Simulation summary

additional Ge atom dissolved in a-SiC:H (42% H), charge state +2, ground-state site in each structural model, averaged over models by DFT (r2SCAN) (remark: this method missed its lab check; the glass is a bond-switching model; charge or spin leaves the guest in some cells) => first-neighbour distance of the Ge atom 1.66 angstrom